HSE run on Cd4MgHgSe4Te2 [Pmm2], 1 + 1 superlattice finished: hole mass (harmonic mean over directions) = 0.315 m_e
GGA-PBEsol run on orthorhombic ordered Ba₀.₅Sr₀.₅TiO₃ [Pmm2, no. 25], (1+1) SL (remark: doubtful) finished: hole mass (harmonic mean over directions) = 1.272 m_e
GGA-PBEsol run on rhombohedral ordered Na₀.₅Li₀.₅TaO₃ [R3, no. 146], (1+1) SL finished: hole mass (harmonic mean over directions) = 2.446 m_e, shear modulus (Hill average) = 79.33 GPa, Young's modulus (Hill average) = 194.6 GPa, highest zone-centre vibration of the computed cell = 923.0 cm⁻¹, Poisson's ratio (Hill average) = 0.227, longitudinal speed of sound in a polycrystal = 5.597 km/s
rSCAN run on SrLiCuO2 [Imma], 1 + 1 superlattice finished: hole mass (harmonic mean over directions) = 0.873 m_e